DFT results

Ge$_6$InTe$_8$ (space group R$\bar{3}$), free-standing 2D crystal, layer count 1 by r2SCAN+rVV10 → work function 5.17 eV
As$_5$Sc$_4$Ti, thin (100)-oriented layer, t$_{film}$ ≈ 8 Å, surface ∥ parent {310}_cubic, outermost Sc → Hf by MS0 → work function 3.94 eV
Cu$_6$NiSc$_2$ (space group C2/m), (100) surface, thickness t = 10.9 Å by r2SCAN+rVV10 → work function 4.47 eV
K2NiCl4 (space group I4/mmm), (001) surface, 15.0 Å film by PBEsol+SOC (remark: doubtful) → work function 4.45 eV
Co$_5$Ir (space group P$\bar{6}$2m), (10$\bar{1}$0) surface, thickness t = 15.1 Å by DFT-PBEsol → work function 4.55 eV
Ru$_5$Sc$_6$Sn (space group Immm), (001) surface, thickness t = 6.8 Å by HSEsol → work function 4.04 eV
iridium monoboride (space group P4/nmm), (100) surface, thickness t = 4.3 Å by HISS → work function 5.26 eV
SbSc$_5$Se$_4$ (space group Immm), (100) surface, thickness t = 11.0 Å by DFT (LDA) → work function 3.69 eV
MgAg4Al2 (space group R-3m), (0001) surface, 20.8 Å film by WC → work function 3.98 eV
Nb$_{11}$Ta, thin (001)-oriented layer, film thickness ~15 Å by DFT (r2SCAN) → work function 3.55 eV
Mg3ZnGa4 (space group Immm), (100) surface, 4.5 Å film by DFT (r2SCAN) → work function 3.44 eV
GaPt$_2$Si (space group P2$_1$/m), (001) surface, thickness t = 18.7 Å by hybrid DFT (HSE06) → work function 4.10 eV
Sn5As4P (space group I4/mmm), (001) surface, 14.2 Å film by hybrid DFT (HSE06) (remark: doubtful) → work function 4.21 eV
Mo$_2$S$_2$SeTe, Sb substituting for S (site 1 of 2) in a sheet, 1 of 12 replaced by DFT-PBEsol (remark: doubtful) → work function 4.91 eV
O$_5$Ru$_2$ (space group C2/m), (001) surface, thickness t = 9.7 Å by BEEF-vdW → work function 6.87 eV
Mg$_3$Rh$_4$Ti (space group R$\bar{3}$m), (11$\bar{2}$0) surface, thickness t = 4.3 Å by DFT (r2SCAN) → work function 4.21 eV
Cu$_5$GePt$_2$ (space group Pbam), (100) surface, thickness t = 13.1 Å by r2SCAN+rVV10+SOC → work function 4.72 eV
Ag$_3$Cu$_2$ (space group P4/nmm), (101) surface, thickness t = 8.4 Å by AM05 → work function 4.13 eV
RuNiCu2 (space group R3m), (11-20) surface, 3.9 Å film by DFT (r2SCAN) (remark: doubtful: the cells may be in different spin or electronic states, so their differences needn't come from the stated change) → work function 4.23 eV
La$_3$N$_6$Ta$_2$ (space group I4/mmm), (101) surface, thickness t = 11.9 Å by hybrid DFT (HSE06) → work function 2.29 eV
Ca$_3$Hf$_2$N$_6$Ta (space group C2/m), (100) surface, thickness t = 6.9 Å by DFT-PBEsol → work function 1.98 eV
HfPt$_2$ (space group I4/mmm), (101) surface, thickness t = 12.7 Å by mBEEF → work function 4.92 eV
CoGe$_2$RuY (space group I$\bar{4}$m2), (100) surface, thickness t = 8.1 Å by DFT-PBEsol → work function 4.44 eV
PtNi4Cu4 (space group I4/mmm), (110) surface, 10.7 Å film by HSE03 → work function 4.76 eV
Ag$_3$Cu (space group P4/nmm), (100) surface, thickness t = 7.1 Å by r2SCAN+D3(BJ)-ATM → work function 4.15 eV
MgZrPtPd (space group F-43m), (110) surface, 6.9 Å film by r2SCAN+D3(BJ)+SOC → work function 4.06 eV
ruthenium monoboride (space group P$\bar{6}$m2), (11$\bar{2}$0) surface, thickness t = 8.5 Å by DFT (r2SCAN) → work function 4.26 eV
Ca2Pd3 (space group P4/mbm), (100) surface, 3.5 Å film by DFT (r2SCAN) (remark: doubtful) → work function 3.04 eV
C$_2$N$_2$NbZr$_3$ (space group R$\bar{3}$m), (11$\bar{2}$0) surface, thickness t = 4.8 Å by hybrid DFT (HSE06) → work function 3.01 eV
Au$_3$Bi$_2$Sn$_2$ (space group C2/m), (110) surface, thickness t = 8.1 Å by BEEF-vdW → work function 4.22 eV
BHf$_4$In$_2$N (space group P$\bar{3}$m1), (10$\bar{1}$0) surface, thickness t = 14.4 Å by HISS → work function 3.76 eV
SrZn (space group Pnma), (001) surface, thickness t = 6.2 Å by DFT-PBEsol → work function 2.78 eV